vdW-DF-cx predicts that TiIn (Pm-3m) (on the lattice of HfIn) has a magnetic moment of 0.36 μB per atom.
DFT (PBE) predicts that MnAu2 (I4/mmm, no. 139) has a magnetic moment of 1.32 μB per atom. In experiments on MnAu2 (I4/mmm), the saturation moment per atom is 1.16 μB (tetragonal, in a saturating field, field-induced ferromagnetic state, extrapolated to infinite field and 0 K, magnetization).
mBJ gives Cr3FeO6 (R3) (-3% biaxial strain in the (0001) plane) a magnetic moment of 0.20 μB per atom.
DFT (LDA) gives Re4STe7 (P3m1, no. 156) (remark: doubtful) a magnetic moment of 0.00 μB per atom.
revTPSS gives FePdNi2 (P4/mmm) a magnetic moment of 1.18 μB per atom.
DFT (r2SCAN) predicts that hcp cobalt metal (P63/mmc, no. 194) (+2% uniaxial strain parallel to [0001]) has a magnetic moment of 1.78 μB per atom. When unstrained Co (hcp, P63/mmc) is measured, the saturation moment per atom is 1.715 μB (0 K).
LDA (VWN) gives LaMnCo (Imma, no. 74) ((001) biaxial strain, ε = -1.5%) a magnetic moment of 1.00 μB per atom.
PW91 gives BaFe2TiO6 (P4/mmm, no. 123) (using the BaFe2ZrO6 cell parameters) a magnetic moment of 0.64 μB per atom.
PBE+U predicts that Li2MnF4 (Cmmm, no. 65) (+2% (001) biaxial strain, out-of-plane dimension fixed) has a magnetic moment of 0.71 μB per atom.
rev-vdW-DF2 gives CrFeBr4 (Cm, no. 8) a magnetic moment of 1.31 μB per atom.
WC predicts that Nb2FeCo3 (P63/mmc, no. 194) has a magnetic moment of 0.50 μB per atom.
PBE+U predicts that FeCoTe3O8 (C2, no. 5) has a magnetic moment of 0.00 μB per atom.
DFT (PBE) gives FeCoPdAu (Pmmm, no. 47) (using the FeCoPdNi cell parameters) a magnetic moment of 1.21 μB per atom.
BLYP gives L10 PtMn a magnetic moment of 0.00 μB per atom.
DFT (PBE) gives TaNbMo2Co8 (P3m1) (remark: doubtful) a magnetic moment of 0.21 μB per atom.
DFT (PBE) gives PdPtNi2 (R-3m) a magnetic moment of 0.53 μB per atom.